Q: What does HSE03 give for Al3GaP3As (Amm2) (remark: doubtful: it includes the strain energy of another functional's geometry)?
A: The energy of mixing from Ga4P3As and Al4P3As in the Amm2 structure is -2.288 meV/atom.

Q: What does DFT-PBEsol give for AlGa3P3As (Amm2)?
A: The energy of mixing from Ga4P3As and Al4P3As in the Amm2 structure is -1.529 meV/atom.